- VAsF (Cmmm, #65): PBEsol length of lattice vector a 7.101 angstrom, b 9.195 angstrom, lattice constant c 2.707 angstrom, crystal density 5.443 g/cm^3, mean distance to the closest neighbouring atom 2.170 angstrom